DFT results

r2SCAN+rVV10 predicts that RbBeSb (P63/mmc) has a net magnetization of 0.00 μ_B/atom. r2SCAN meta-GGA gives LaVO4 (lanthanum vanadate) (Cmcm) a net magnetization of 0.00 μ_B/atom. r2SCAN meta-GGA predicts that SrAl2Si2 (I4/mmm) has a net magnetization of 0.00 μ_B/atom. HSE06 hybrid DFT gives CuBeBSe3 (C222_1) a net magnetization of 0.00 μ_B/atom. r2SCAN+rVV10 gives ZrBr2 (zirconium dibromide) (P-1) a net magnetization of 0.00 μ_B/atom. r2SCAN meta-GGA predicts that InGaIr2S6 (Fdd2) has a net magnetization of 0.00 μ_B/atom. DFT (PBE) predicts that BaCa2I3Br3 (P2/m) has a net magnetization of 0.00 μ_B/atom. r2SCAN+U predicts that Co3O2(BO3) (Pbam) has a net magnetization of 0.33 μ_B/atom. r2SCAN meta-GGA gives ordered Hf0.5Ti1.5As (Pmn2_1) (remark: the magnetic order is undecided) a net magnetization of 0.00 μ_B/atom. r2SCAN+rVV10 gives Pb2GeSiO6 (R3) a net magnetization of 0.00 μ_B/atom. r2SCAN+rVV10 gives SnP2Se6 (P-31c) a net magnetization of 0.00 μ_B/atom. r2SCAN meta-GGA predicts that TlHgF3 (Pm-3m) has a net magnetization of 0.00 μ_B/atom.